r²SCAN+rVV10 predicts that trigonal AgGaP$_2$Se$_6$ [P$\bar{3}$1c, #163] has a bandgap pressure coefficient α$_P$ of -34.4 meV/GPa, a computed volume deformation potential of the band gap a$_V$ of 0.87 eV, a computed slope of the minimum direct gap vs. ln(V/V$_0$) of 1.04 eV and a bulk modulus of 25.3 GPa.

r²SCAN+U predicts that monoclinic MnFeP$_4$O$_{12}$ [C2/c, #15] has a bandgap pressure coefficient α$_P$ of -4.9 meV/GPa, a computed volume deformation potential of the band gap a$_V$ of 0.29 eV, a computed slope of the minimum direct gap vs. ln(V/V$_0$) of 0.30 eV, a d ln M/d ln V of 0.01 and a bulk modulus of 60.0 GPa.

r²SCAN+U gives triclinic CaCoP$_2$O$_7$ [P$\bar{1}$, #2] a bandgap pressure coefficient α$_P$ of -7.4 meV/GPa, a computed volume deformation potential of the band gap a$_V$ of 0.54 eV, a computed slope of the minimum direct gap vs. ln(V/V$_0$) of 0.43 eV, a d ln M/d ln V of 0.00 and a bulk modulus of 72.2 GPa.

r²SCAN predicts that cubic RbClO4 [F-43m] has a bandgap pressure coefficient α$_P$ of 111 meV/GPa, a computed volume deformation potential of the band gap a$_V$ of -1.81 eV, a computed slope of the minimum direct gap vs. ln(V/V$_0$) of -1.82 eV and a bulk modulus of 16.3 GPa. When RbClO4 (Pnma) is measured, the bulk modulus is 17.1 GPa.

r²SCAN predicts that monoclinic BaZn$_2$(PO$_4$)$_2$ [P2$_1$/c, #14] has a bandgap pressure coefficient α$_P$ of 53.8 meV/GPa, a computed volume deformation potential of the band gap a$_V$ of -3.25 eV, a computed slope of the minimum direct gap vs. ln(V/V$_0$) of -3.28 eV and a bulk modulus of 60.5 GPa.

r²SCAN+rVV10 gives CrS2 [R3m] a bandgap pressure coefficient α$_P$ of -26.9 meV/GPa, a computed volume deformation potential of the band gap a$_V$ of 0.88 eV, a computed slope of the minimum direct gap vs. ln(V/V$_0$) of -0.10 eV, a d ln M/d ln V of 1.11 and a bulk modulus of 32.6 GPa.

r²SCAN+rVV10 predicts that monoclinic C$_{12}$H$_8$N$_4$S$_4$Zn [C2/c, #15] has a bandgap pressure coefficient α$_P$ of -91.1 meV/GPa, a computed volume deformation potential of the band gap a$_V$ of 0.84 eV and a bulk modulus of 9.2 GPa.

r²SCAN+rVV10 predicts that TlCeSe2 [R-3m] has a bandgap pressure coefficient α$_P$ of -15.2 meV/GPa, a computed volume deformation potential of the band gap a$_V$ of 0.63 eV, a computed slope of the minimum direct gap vs. ln(V/V$_0$) of 0.64 eV, a d ln M/d ln V of 0.07 and a bulk modulus of 41.5 GPa.

r²SCAN gives tetragonal Ba$_3$Y$_2$O$_6$ [I4/mmm, #139] a bandgap pressure coefficient α$_P$ of 33.3 meV/GPa, a computed volume deformation potential of the band gap a$_V$ of -3.03 eV, a computed slope of the minimum direct gap vs. ln(V/V$_0$) of -3.03 eV and a bulk modulus of 90.8 GPa.

r²SCAN+U predicts that KFeF4 [Cmcm] has a bandgap pressure coefficient α$_P$ of -15.0 meV/GPa, a computed volume deformation potential of the band gap a$_V$ of 0.66 eV, a computed slope of the minimum direct gap vs. ln(V/V$_0$) of 0.67 eV, a d ln M/d ln V of 0.01 and a bulk modulus of 43.9 GPa.

r²SCAN predicts that triclinic K$_4$Bi$_2$O$_5$ [P$\bar{1}$, #2] has a bandgap pressure coefficient α$_P$ of -7.8 meV/GPa, a computed volume deformation potential of the band gap a$_V$ of 0.24 eV, a computed slope of the minimum direct gap vs. ln(V/V$_0$) of 0.59 eV and a bulk modulus of 30.0 GPa.

r²SCAN+U predicts that rhombohedral SrMn(CO$_3$)$_2$ [R$\bar{3}$, #148] has a bandgap pressure coefficient α$_P$ of -59.7 meV/GPa, a computed volume deformation potential of the band gap a$_V$ of 4.85 eV, a computed slope of the minimum direct gap vs. ln(V/V$_0$) of 4.85 eV, a d ln M/d ln V of 0.04 and a bulk modulus of 81.3 GPa.